Simulation summary

| Formula | Case | Functional | Remark | Result |
|---|---|---|---|---|
| reaction Si2H6* + I* → SiH3SiH2* + HI* on Si-terminated TaSi2(10-12) precovered with 6.5 I per nm² | 1.53 nm² cell | rev-vdW-DF2 | not checked against measurements; the surface itself rearranges; an adsorbed state may be short-lived; the search may have missed a lower arrangement of the layer | reaction energy (each species adsorbed separately) 0.80 eV |
| the reaction cyclo[C(C)CCHCHCH]* → cyclo[CCCHCHCH]* + C* on Al/Ni-terminated NiAl(110) | - | rev-vdW-DF2 | not checked against measurements | reaction energy (each species adsorbed separately) 0.21 eV |
| the reaction SiFCH3* → CH3* + SiF* on Si-terminated MnP-type RhSi(011) (axes b < a < c) | - | RPBE//rev-vdW-DF2 | not checked against measurements | reaction energy (each species adsorbed separately) -0.07 eV |
| splitting of SiH(CH3)2* into co-products SiHCH3* and CH3* on the (0001) face of ruthenium | - | r²SCAN+rVV10//rev-vdW-DF2 | not checked against measurements; a bond is so stretched that an adsorbate may be little more than its pieces | reaction energy (each species adsorbed separately) -0.53 eV |
| amorphous HfO2 surface with an OH density of 6.7 nm⁻² | reaction [C2H3O2]* + HfCp2Cl2 → Cl* + [C2H3O2]Hf(C5H5)2Cl* (HfCp2Cl2 = dichlorobis(cyclopentadienyl)hafnium) at a full inhibitor layer of acetic acid (bound by AcOH + OH* → C2H3O2* + H2O; 6.7 per nm²), 1.19 nm² cell | ωB97M-V//r²SCAN+rVV10 | not checked against measurements; in the adsorbed product the ligand only bridges to the surface; one patch of a glass that a learned potential made | reaction energy (from the separated reactants to the adsorbed products) 0.06 eV |
| silicon-rich a-SiN:H ([H] = 13 at.%, cell composition Si52N56H16) | reaction Si-Si + HF → Si-F + H-Si of one molecule with one Si-Si bond, mean over 3 typical bonds | PBE0-D3(BJ) on r²SCAN+rVV10 geometries | the same calculation in r2SCAN+rVV10 missed its lab check on reaction energies; the glass is a bond-switching model; many such bonds gave no path | reaction energy (from the free gas and the empty glass, negative if favourable) -0.79 eV |
| decomposition of adsorbed Mo(NH)(CO)3 to adsorbed Mo(NH)(CO)2 and CO over the Mo/N-terminated (001) surface of β-Mo2N | - | RPBE//rev-vdW-DF2 | this method puts whole depositions too far uphill | reaction energy (each species adsorbed separately) -0.08 eV |
| the reaction NH3* + Cl* → NH2* + HCl* on Mo/Si-terminated tetragonal MoSi2(110) | - | RPBE//rev-vdW-DF2 | not checked against measurements | reaction energy (each species adsorbed separately) 1.37 eV |
| reaction cyclo[CH2CHCHCHCHCH]* → C6H6* + H* on Al-terminated Al3Ti(110) | - | optB88-vdW//rev-vdW-DF2 | not checked against measurements | reaction energy (each species adsorbed separately) -0.38 eV |
| the reaction CH3C* → CH2C* + H* on Ru/Si-terminated CsCl-type RuSi(110) | - | optB88-vdW//rev-vdW-DF2 | not checked against measurements | reaction energy (each species adsorbed separately) 0.09 eV |
| surface dissociation of adsorbed I2 to 2 adsorbed I atoms on the silicon-terminated (111) facet of NiSi2 | - | optB88-vdW//rev-vdW-DF2 | not checked against measurements | reaction energy (each species adsorbed separately) -1.88 eV |
| the reaction CCCCC* → CCCC* + C* on Si-terminated PtSi(011) (axes b < a < c) | - | rev-vdW-DF2 | not checked against measurements | reaction energy (each species adsorbed separately) 0.98 eV |
| the reaction SiI2CH3* → SiICH3* + I* on Si-terminated tetragonal WSi2(112) | - | RPBE//rev-vdW-DF2 | not checked against measurements | reaction energy (each species adsorbed separately) -0.37 eV |
| (111) surface of silicon with every outermost atom terminated by a single hydrogen atom | etch step (*Si)GeH2F → *SiF + GeH2(g) (GeH2 leaving), 1.15 nm² cell | HSE06-D3(BJ)//r²SCAN+rVV10 with a ωB97M-V cluster correction | r2SCAN+rVV10 missed its lab check on desorption | reaction energy (to the separated products) 1.46 eV |
| clean (111) facet of Cu | reaction HfI4 → HfI3* + I* at a full inhibitor layer of ethanol (bound by EtOH → C2H5O* + ½ H2; 4.7 per nm²), 1.48 nm² cell | rev-vdW-DF2//r²SCAN+rVV10 | not checked against measurements; a product has no bond to the surface, and might desorb; includes a rearrangement of the surface; the inhibitors move aside, over an unknown barrier | reaction energy (from the separated reactants to the adsorbed products) -2.28 eV |
| amorphous SiO2 surface with an OH density of 4.1 nm⁻² | reaction O-H* + (O)2SiHCl* → (O)3SiH* + HCl (later ligand exchange; following O-H* + SiHCl3 → O-SiHCl2* + HCl and then O-H* + O-SiHCl2* → (O)2SiHCl* + HCl; the grafted Si is bonded to two O of the surface), 1.45 nm² cell | r²SCAN+rVV10 | not checked against measurements; one patch of a glass that a learned potential made | reaction energy (to the separated products, at the best site found) 1.16 eV |